B2 IrAl [Pm-3m], (110) surface, 6.3 Å film
functional: DFT-PBE
remark: doubtful: it includes the strain energy of another functional's geometry
surface energy: 1.93 J/m2

monoclinic HfZrSe4 [C2/m, No. 12], isolated sheet, 2 ML
functional: DFT-PBE
electron affinity: 5.15 eV

monoclinic GdGaO3 [C2/m, No. 12], (001) surface, 17.3-Å-thick slab
functional: SevenNet-0 (machine-learned potential)
surface energy: 1.63 J/m2

zinc-blende SiGe [F-43m, No. 216], neutral Ge-site vacancy, Si-rich case, periodic cell with 32 atoms
functional: DFT-PBEsol
formation energy: 3.69 eV